DFT results

* Mg4SiAs (Cmmm), (311) surface: r2SCAN meta-GGA work function Φ 3.8 eV
* In3SnO6 (Cmc21): r2SCAN meta-GGA density 7.22 g/cc, decomposition energy (negative if stable) 194 meV per atom, crystal binding energy relative to isolated atoms 4.36 eV atom⁻¹, density of states at the Fermi level 0.11 per eV per atom